DFT results

| compound | system | method | remark | result |
|---|---|---|---|---|
| bare Pd(111) slab | Si atom (bonded to N and 3 C) of intact adsorbed SiMe3(NMe2), surface coverage 0.95 nm⁻² | r2SCAN ΔSCF on r2SCAN+rVV10 geometries | its lab check passed, but had no case like this | BE(Si 2p3/2) relative to the Fermi edge with single-line experimental calibration 100.67 eV |
| bare NiSi(010), in the setting Pnma, whose b is the shortest axis | surface Si atom (bonded to 6 Ni and Si, and to Ti of the adsorbate; 1.4 Å below the adsorbate-free surface's top heavy atom) beside reacted TiI4 (split into I2Ti (on Ni and Si), I (on Si) and I (on Ni)), coverage 0.89 per nm² | PBEsol ΔSCF on r2SCAN+rVV10 geometries | its lab check passed, but had no case like this; the thin slab distorts; the surface is metastable, as it has a lower form; other products may be lower | BE(Si 2p3/2) relative to the Fermi edge with single-line experimental calibration 99.68 eV; Si 2p3/2 binding energy shift relative to the substrate peak -0.09 eV |
| adsorbate-free β-Si3N4(0001) | surface Si atom (bonded to 3 N, and to O of the adsorbate; 0.3 Å below the adsorbate-free surface's top heavy atom) beside intact adsorbed H2O2, surface coverage 0.67 nm⁻² | PBEsol ΔSCF on r2SCAN+rVV10 geometries | its lab check passed, but had no case like this; the surface is metastable, as it has a lower form; at best metastable, as a reacted form is lower | Si 2p3/2 BE (vs. E_vac of the adsorbate-free surface, one-point calibration to experiment) 107.22 eV; Si 2p3/2 binding energy shift relative to the substrate peak 0.49 eV |
| SiO2 (amorphous, 4.1 surface OH per nm²) | Si atom (in C2H7O3Si; bonded to 3 O, and to O of the surface) of the adsorbed product of the step O-Si(OMe)3* + H2O → O-Si(OH)(OMe)2* + MeOH (earlier: Si(OMe)4 binds at O-H and loses OMe as MeOH), surface coverage 0.69 nm⁻² | PBEsol ΔSCF on r2SCAN+rVV10 geometries | its lab check passed, but had no case like this; one small patch, and a learned potential made the glass; the surface is metastable, as it has a lower form; the product may have lower forms | Si 2p3/2 BE (vs. E_vac of the adsorbate-free surface, one-point calibration to experiment) 107.98 eV; Si 2p3/2 binding energy shift relative to the substrate peak -0.61 eV |